First-principles data

HSE predicts that a Pb dopant on a Bi site (Pb(Bi)) in Bi₂Pd in Pa3̄ (1 out of 16) has a substitution energy E_sub of 0.17 eV.
r²SCAN gives a Mg dopant on a Ge site (Mg(Ge)) in stannite CdCu₂GeSe₄ in I4̄2m (1 out of 5) a substitution energy E_sub of -1.26 eV.
HSE gives a Se dopant on an O site (Se(O)) (site 2 of 4) in carlfriesite (CaO₈Te₃) (1 out of 16) a substitution energy E_sub of 3.15 eV.
HSE predicts that a P dopant on a C site (P(C)) (site 2 of 4) in C₇Hf₅Ti₂ in P1̄ (1 out of 14) has a substitution energy E_sub of 0.72 eV.
DFT-LDA predicts that a Bi dopant on a Se site (Bi(Se)) in GeSe₂ in C2/m (1 out of 24) (remark: doubtful: it includes the strain energy of another functional's geometry) has a substitution energy E_sub of 1.17 eV.
GGA-PBEsol predicts that a Co dopant on an Ir site (Co(Ir)) in IrRh in R3̄m (1 out of 16) has a substitution energy E_sub of 0.16 eV.
PET-OMat-S (machine-learned potential) predicts that Mg substituting for Ti in TiNi2Cu in Pmmn (1 in 8) has a substitution energy E_sub of 1.04 eV.
GGA-PBEsol predicts that Zn substituting for Al (site 4 of 5) in Ti4CuAl5 in P3m1 (1 in 20) has a substitution energy E_sub of 0.44 eV.
r²SCAN predicts that a Zr dopant on a Ca site (Zr(Ca)) (next to 12 Au and 2 Ca) in Au₃BiCa₂ in P6/mmm (1 out of 12) (remark: doubtful) has a substitution energy E_sub of 0.82 eV.
GGA-PBEsol predicts that a Co dopant on an Ag site (Co(Ag)) in AgNiTe₂ in R3̄m (1 out of 7) has a substitution energy E_sub of 0.78 eV.
PET-MAD-S 1.6 (machine-learned potential) predicts that an Ag dopant on a Sr site (Ag(Sr)) in Sc₂SrTe₄ in P2₁/m (1 out of 4) has a substitution energy E_sub of 4.35 eV.
r2SCAN+D3(BJ) gives an Al dopant on a Ga site (Al(Ga)) in Ga₂S₂Se in I4₁md (1 out of 12) (remark: doubtful: it includes the strain energy of another functional's geometry) a substitution energy E_sub of -0.94 eV.
PET-OMat-S (machine-learned potential) predicts that a Sb dopant on a Se site (Sb(Se)) (site 2 of 3) in Nb₂PdSe₆ in C2/m (1 out of 30) (remark: doubtful: it includes the strain energy of another functional's geometry) has a substitution energy E_sub of 1.49 eV.
HSE gives a Bi dopant on a Zn site (Bi(Zn)) in BF₅Zn in C2/c (1 out of 4) a substitution energy E_sub of 2.24 eV.
r²SCAN predicts that Cu substituting for Mg (site 2 of 2) in Mg2SiO4 in P-3m1 (1 in 12) has a substitution energy E_sub of 5.14 eV.
BEEF-vdW predicts that an Ag dopant on an Au site (Ag(Au)) (7-fold site) in Au₂Ge₂ScY in P3m1 (1 out of 8) (remark: doubtful: it includes the strain energy of another functional's geometry) has a substitution energy E_sub of 0.66 eV.
HSE gives Au substituting for Pt (next to 2 Ag and 10 Pt) in Pt13Ag3 in P-6m2 (1 in 26) (remark: doubtful: it includes the strain energy of another functional's geometry) a substitution energy E_sub of 0.22 eV.
r²SCAN predicts that a Mo dopant on a Nb site (Mo(Nb)) (next to 12 Co, 1 Nb and 3 Pt) in Co₈Nb₃Pt in P3m1 (1 out of 9) (remark: not the ground state; doubtful) has a substitution energy E_sub of 0.88 eV.
GGA-PBEsol gives Ag substituting for Cd in Cs4CdZnPb2 in C2/m (1 in 4) a substitution energy E_sub of 0.61 eV.
HSE predicts that In substituting for Mg in ilmenite-type MgGeO3 in R-3 (1 in 8) (remark: doubtful: it includes the strain energy of another functional's geometry) has a substitution energy E_sub of 5.86 eV.
GGA-PBEsol predicts that a H dopant on an O site (H(O)) in NbO in Pm3̄m (1 out of 12) has a substitution energy E_sub of 4.91 eV.
r²SCAN gives Li substituting for Nb in NbRh in P4/mmm (1 in 16) (remark: doubtful) a substitution energy E_sub of 0.73 eV.
PET-MAD-S 1.6 (machine-learned potential) gives a Zr dopant on a Hf site (Zr(Hf)) in C₅HfNbTi₃ in I4mm (1 out of 5) a substitution energy E_sub of 0.35 eV.
r2SCAN+D4 gives a Te dopant on a Si site (Te(Si)) in andalusite (Al₂O₅Si) (1 out of 4) a substitution energy E_sub of 8.26 eV.
r²SCAN predicts that a Pd dopant on a Ru site (Pd(Ru)) in L12 NbRu₃ (1 out of 24) has a substitution energy E_sub of -0.38 eV.
r²SCAN predicts that a B dopant on a N site (B(N)) in ordered Sc₁.₅Al₀.₅N in P6₃/mmc (1 out of 16) has a substitution energy E_sub of 4.86 eV.
PET-MAD-S 1.6 (machine-learned potential) predicts that a Pt dopant on an Y site (Pt(Y)) in AlB2-type B₂Y in P6/mmm (1 out of 18) has a substitution energy E_sub of 2.69 eV.
HSE gives a Zn dopant on an Al site (Zn(Al)) (site 3 of 3) in Al₃As₃InP in Pmm2 (1 out of 12) (remark: doubtful: it includes the strain energy of another functional's geometry) a substitution energy E_sub of 1.63 eV.
HSE gives a Cd dopant on a Mg site (Cd(Mg)) in ordered BaMg₁.₅Zn₀.₅ in R3̄m (1 out of 12) (remark: doubtful: it includes the strain energy of another functional's geometry) a substitution energy E_sub of -0.38 eV.
HSE gives a Cl dopant on a Se site (Cl(Se)) (next to 5 Ag and 1 Te) in ordered Ag₂Te₀.₅Se₂.₅ in I4/m (1 out of 15) (remark: doubtful: it includes the strain energy of another functional's geometry) a substitution energy E_sub of -1.14 eV.
GGA-PBEsol predicts that an I dopant on a S site (I(S)) in GeS₂ in I4̄2d (1 out of 20) has a substitution energy E_sub of 1.23 eV.
HSE predicts that a Sn dopant on a Sb site (Sn(Sb)) in GeNaSb in P6₃mc (1 out of 8) (remark: doubtful: it includes the strain energy of another functional's geometry) has a substitution energy E_sub of 0.67 eV.